## amorphous HfO2 with 6.7 OH per nm², reaction O-H* + MoCl5 → O-MoCl4* + HCl, 1.19 nm² cell, gas at 10 Pa
transition-state theory on rev-vdW-DF2//r2SCAN+rVV10 results
remark: this method missed its lab check on sticking probabilities; one patch of a glass that a learned potential made; other bonds change too; the saddle may be that of another motion; with estimated vibrations
base-10 logarithm of the reverse rate coefficient in s⁻¹ at 250 °C: 10.5

## clean (100)-oriented TiN surface, reaction Ru(dmbd)(CO)3 → Ru(dmbd)(CO)2* + CO* (Ru(dmbd)(CO)3 = tricarbonyl(2,3-dimethylbutadiene)ruthenium) at a full inhibitor layer of acetylacetone (enol) (bound by Hacac → C5H7O2* + ½ H2; 3.4 per nm²), less one molecule per cell,, 1.78 nm² cell, gas at 10 Pa
transition-state theory on r2SCAN+rVV10 results
remark: not checked against measurements; with estimated vibrations
base-10 logarithm of the reverse rate coefficient in s⁻¹ at 250 °C: 4.6